1. Ru in P63/mmc, Si-C pair (Si on Ru's site and interstitial C), 96-site supercell, pair separation 3.37 Å, 3 common host neighbors, C coordinated by 6 Ru: DFT-r2SCAN closest C-Ru contact 2.00 Å
2. Ru2Al3 in I4/mmm, C hopping between interstitial positions, highest TS for [001] diffusion, C coordination: 2 Ru + 2 Al: DFT-r2SCAN closest C-Ru contact 1.82 Å, closest C-Al contact 1.98 Å, C offset from the nearest ideal Al position 1.65 Å, C jump distance 1.56 Å